Q: What does DFT-r2SCAN give for Ga substituting for Si in W2Si (I4/mcm) (1 in 8)?
A: The length of lattice vector a is 5.958 Å, the unit-cell edge length c is 4.907 Å, the average distance from the dopant site to its 10 nearest neighbors is 2.566 Å and the volume change per atom is 0.728 %.

Q: What does PET-OMat-S (machine-learned potential) give for a neutral P vacancy (4-fold site) in Sr2ScPd7P3 (I-4m2) (26-atom cell, from the pure elements)?
A: The ΔEf is 2.4 eV.

Task: estimate the BEEF-vdW result for HfSe4Sr2 (P21/m) (remark: doubtful: it includes the strain energy of another functional's geometry).
Answer: E_form -1.7 eV/atom

Task: estimate the DFT-r2SCAN result for AgCrTiS4 (P2).
Answer: length of lattice vector a 5.994 Å, b-axis length 6.937 Å and unit-cell edge length c 6.458 Å

Q: What does PET-OMAD-S (machine-learned potential) give for potassium incorporated on the barium sublattice in Ba2HfO6Ta (Fm-3m) (1-in-8 replacement)?
A: The substitution energy E_sub is 0.4 eV.

Task: estimate the DFT-HSE06 result for an ordered Cs0.2Rb0.8Br(110) slab (I4/mmm) (6.9 Å slab).
Answer: calculated smallest valence-to-conduction band gap at the same k-point 5.258 eV

Q: What does DFT-HSE06 give for a thin film exposing the (10-11) face of Au4Ga2In (with a thickness of about 11 Å, orientation given in the ordered crystal's own axes)?
A: The calculated band gap Eg is 0.0 eV.

Task: estimate the SevenNet-l3i5 (machine-learned potential) result for Al4MoNb3 (I4mm).
Answer: bulk elastic modulus 146 GPa

Q: What does DFT-PBEsol give for a neutral thallium monovacancy in F6TaTl (R-3) (32-atom host supercell) (remark: doubtful)?
A: The total spin magnetic moment of the cell is 0.237 μB and the maximum spin magnetic moment on a single atom is 0.027 μB.

Q: What does DFT-PBEsol give for RhCu4 (I4/m)?
A: The density of states within about 0.4 eV of the Fermi energy is 0.660 states/eV per atom.

Task: estimate the SCAN result for LiRhSe2 (P-3m1).
Answer: strong optical absorption onset E_onset at 10 μm⁻¹ 1.244 eV, reflectivity R(λ = 589 nm) 45.60 %, absorption index k at 589 nm 2.084 and refractive index at 193 nm 2.179

Q: What does DFT-r2SCAN give for an ordered GaP0.2As0.6Sb0.2(11-20) slab (R3m) (4.0 Å slab)?
A: The calculated band gap Eg is 1.8 eV.